Calculated properties

Co9CuPd2 (space group No. 71) / GAM / net magnetic moment 1.5 μB/atom